{"formula": "lithium dichromate (Li₂Cr₂O₇)", "sg": "Fdd2, no. 43", "xc": "r²SCAN+rVV10", "modulus of elasticity in shear [GPa]": 19, "Young's modulus [GPa]": 49}
{"formula": "Na₂PtCuAl₄Ge₂", "sg": "P4/nmm, no. 129", "xc": "r2SCAN meta-GGA", "modulus of elasticity in shear [GPa]": 33, "Young's modulus [GPa]": 83}
{"formula": "PbTiO₄", "sg": "Pca2₁, no. 29", "xc": "r²SCAN+rVV10", "modulus of elasticity in shear [GPa]": 67, "Young's modulus [GPa]": 178}
{"formula": "Li₄Cd₂As₂S", "sg": "P3̄m1, no. 164", "xc": "r²SCAN+rVV10", "modulus of elasticity in shear [GPa]": 30, "Young's modulus [GPa]": 75}
{"formula": "HfRu₃Be₂Al₆", "sg": "P6/mmm, no. 191", "xc": "r2SCAN meta-GGA", "modulus of elasticity in shear [GPa]": 87, "Young's modulus [GPa]": 221}
{"formula": "RbAu(OH)₄", "sg": "I222, no. 23", "xc": "r²SCAN+rVV10", "modulus of elasticity in shear [GPa]": 11, "Young's modulus [GPa]": 31}
{"formula": "Y₂Sc₂SnSiO", "sg": "P4/nmm, no. 129", "xc": "r2SCAN meta-GGA", "modulus of elasticity in shear [GPa]": 52, "Young's modulus [GPa]": 131}
{"formula": "LaNi2", "sg": "P6/mmm", "xc": "r2SCAN meta-GGA", "modulus of elasticity in shear [GPa]": 27, "Young's modulus [GPa]": 75}